Calculated properties

LDA gives the (100) facet of tetragonal RhPd2Cu5 [I4/mmm, No. 139] (7.6 Å thick) (remark: doubtful) a mean density of states in a window of roughly ±0.2 eV centred on E_F of 0.917 states/eV per atom.
LDA predicts that the (001) facet of cubic AgAl [Fd-3m, No. 227] (8.0 Å thick) has a mean density of states in a window of roughly ±0.2 eV centred on E_F of 0.450 states/eV per atom.
HSE06+D3(BJ) gives monoclinic VSn3SSe7 [Cm, No. 8] a theoretical band gap E_g of 0.0 eV.
r2SCAN predicts that Al_Pt in cubic Pt3In8Ga [Pm-3m, No. 221] (1 of 6 replaced) has a mean density of states in a window of roughly ±0.4 eV centred on E_F of 0.311 states/eV per atom.
rev-vdW-DF2 gives v_N⁰ (site 1 of 6) in monoclinic TiVW4N6 [Pm, No. 6] (24-atom host supercell) a mean density of states in a window of roughly ±0.4 eV centred on E_F of 0.348 states/eV per atom.
optB88-vdW gives Pb_Ag in hcp metallic silver (1 of 36 replaced) a mean density of states in a window of roughly ±0.4 eV centred on E_F of 0.255 states/eV per atom.
PBEsol gives Ga_Al in monoclinic Sr3Al2Sn4 [C2/m, No. 12] (1 of 6 replaced) a mean density of states in a window of roughly ±0.4 eV centred on E_F of 0.268 states/eV per atom.
SG4 gives the (110) facet of cubic ZrPtIn [F-43m, No. 216] (4.5 Å thick) a work function of 4.2 eV.
WC gives Os_Fe (site 3 of 4) in cubic Fe13Si3 [Pm-3m, No. 221] (1 of 26 replaced) a mean density of states in a window of roughly ±0.4 eV centred on E_F of 0.965 states/eV per atom, a DOS spin polarization near E_F of 22.97 %, a total spin magnetic moment of the cell of 41.39 μB and a largest local spin magnetic moment μ_spin of 2.376 μB.
GAM predicts that the (100) facet of orthorhombic BaZn2Al5 [Immm, No. 71] (6.3 Å thick) (remark: doubtful: it includes the strain energy of another functional's geometry) has a γ_surf of 0.9 J/m^2.
HSE12 predicts that a (110) film of Cs2In2As2S (about 12 Å thick (on the ordered crystal's own axes)) has an electron affinity (EA) of 1.9 eV.
rMS-RPBEl gives Ti2TaMo6 [C2/m] a mean density of states in a window of roughly ±0.2 eV centred on E_F of 0.854 states/eV per atom.
r2SCAN predicts that La_Y (site 2 of 2) in monoclinic Y6As5S [C2/m, No. 12] (1 of 18 replaced) has a mean density of states in a window of roughly ±0.4 eV centred on E_F of 0.168 states/eV per atom.
HSE06 predicts that V_Ag⁰ (site 1 of 3) in monoclinic Sc6IrAg5 [C2/m, No. 12] (36-atom host supercell) has a mean density of states in a window of roughly ±0.4 eV centred on E_F of 0.572 states/eV per atom.
HSE12s predicts that the (101) facet of tetragonal Rh4Ni [I4/mmm, No. 139] (7.9 Å thick) has a theoretical band gap E_g of 0.0 eV.
optPBE-vdW predicts that trigonal HfTi3Se8 [P-3m1, No. 164] has an average volume per atom of 24 Å^3/atom.